Computed values

crystal & space group & system & method & remark & result \\
\hline
wurtzite GaN & #186 & defect pair of a B-for-Ga substitution and the Ga vacancy, charge -1, spin 1, about C1 symmetry, nucleus: Ga with 4 N at 1.93 to 1.99 Å, 1.99 Å from the atom with the most spin & hybrid DFT (HSE06) & the isotropic part lacks core polarization & gallium-69 hyperfine parameter along the principal axis of weakest coupling -47.5 MHz; intermediate-magnitude principal value of the ⁶⁹Ga hyperfine tensor -48.6 MHz; ⁶⁹Ga principal hyperfine coupling constant (largest in magnitude) -50.7 MHz \\
Zr dopant on the Hf site at the 180° (010) domain wall in orthorhombic Pca2_1 Hf0.5Zr0.5O2 & - & with the tetragonal pattern kept and the polar layers in register, cations ordered in planes that alternate along c, at -2% biaxial strain across the polar axis, charge 0, defect at (0, 0, 0) of the non-polar parent's cell, one defect per 53 Å² of wall, wall moving with oxygen staying in its cation tetrahedron & r²SCAN on r²SCAN+rVV10 geometries & not checked against measurements & pristine-wall migration barrier for the same area of wall 0.078 eV \\
a-HfO2 with a surface OH coverage of 6.7 per nm² & - & reaction PhPO3H2 → C6H6O3P* + H* (by O-H scission; PhPO3H2 = phenylphosphonic acid), 1.19 nm² supercell, gas pressure 10 Pa & transition-state theory on rev-vdW-DF2//r²SCAN+rVV10 & this method missed its lab check on sticking probabilities; no saddle was found; one patch of a glass that a learned potential made; the product can fall back, so it assumes a further step that takes 1 s & log10 of the net rate per site in s⁻¹ at 150 °C, ignoring competing reactions 4.3; log10 of the net rate per site in s⁻¹ at 250 °C, ignoring competing reactions 4.0; log10 of the net rate per site in s⁻¹ at 350 °C, ignoring competing reactions 0.9; log10 of the net rate per site in s⁻¹ at 450 °C, ignoring competing reactions -1.6 \\
gas-phase dissociative ionization e⁻ + GaCl3(NCMe) → GaCl2(NCMe)⁺ + Cl + 2 e⁻ & - & NCMe: acetonitrile & r²SCAN-D4//ωB97X-D3(BJ) & not checked against measurements & thermodynamic threshold (T = 0 K) 10.76 eV \\
MgO & Fm-3m & C on O's site, charge +4, atom: C with 3 O at 1.47 Å and 4 Mg at 2.14 to 2.24 Å, part of the defect & DFT (r2SCAN) & - & QTAIM atomic charge of C in the ground state 0.64 e \\
wurtzite ZnO & #186 & defect pair of a Cu-for-Zn substitution and a F-for-O substitution, charge +1, spin 1/2, about Cs symmetry, nucleus: Zn with 4 O at 1.96 to 2.01 Å, 3.15 Å from the atom with the most spin, mean of 2 alike & r²SCAN on HSE06 geometries & the isotropic part lacks core polarization & a_iso(⁶⁷Zn) -0.82 MHz; axial hyperfine parameter b(⁶⁷Zn) (where A∥ = a + 2b) 1.09 MHz \\
SiBr4 on an initially clean TiO2(101) surface, anatase polymorph & - & coverage 0.86 per nm², reacted: split into SiBr3 (on O and Ti) and Br (on Ti), 1 Br-Si bond opened & ωB97M-V//r²SCAN+rVV10 & not checked against measurements; other products may be lower & reactive chemisorption energy, gas-phase reference (negative = exothermic) -1.70 eV \\
dissociative electron attachment to gas-phase ClF yielding F⁻ and Cl & - & - & PBE0-D3(BJ)//ωB97X-D3(BJ) & not checked against measurements & thermodynamic threshold (T = 0 K) -0.68 eV \\
abstraction reaction WCl5 + H → WCl4 + HCl in the gas phase & - & - & ωB97X-D3(BJ) & - & length of the reacting W–Cl bond in the first reactant 2.30 angstrom; W-Cl Mayer BO (reacting bond, reactant 1) 1.10; Hirshfeld partial charge on the W atom of the first reactant 0.51 e \\
amorphous multicomponent oxide with In, Ga and Zn cations in a mole ratio of 1:3:2 & - & In atom (neighbours O at 2.06, 2.09, 2.16, 2.22 and 2.28 Å; nearest metal Zn at 3.01 Å; 4.7 Å from the defect) at an O vacancy (charge +1; the missing O was bonded to 2 Ga and 1 Zn; nearest metals Ga at 1.9 Å, Zn at 2.0 Å, Ga at 2.2 Å, Ga at 3.7 Å and Zn at 3.9 Å) & DFT (r2SCAN) & a learned potential made the glass; this form is never the stable one in HSE06 & local s spin magnetization inside the PAW sphere 0.001 electrons; spin-up minus spin-down p occupancy of the atom's PAW sphere 0.001 electrons; local d spin magnetization in the PAW sphere 0.001 electrons \\
3C-GaP & - & defect pair of an O-for-P substitution and a Zn-for-Ga substitution, charge 0, C3v symmetry, local vibrational mode: the 2nd highest of 2, in a phonon gap & DFT (r2SCAN) & its lab check passed, but had no case like this & wave number within the harmonic approximation 278 cm^-1; harmonic mode frequency ω (64-site supercell, Brillouin zone sampled at one point) 275 cm^-1; harmonic vibrational frequency with ¹⁸O substituted for ¹⁶O at the defect O atom 268 cm^-1 \\
β-WP2 & - & structure optimized with r2SCAN, axes chosen so that b > c > a & DFT-PBEsol & - & mean Fermi velocity vF 4.60 ×10⁵ m/s \\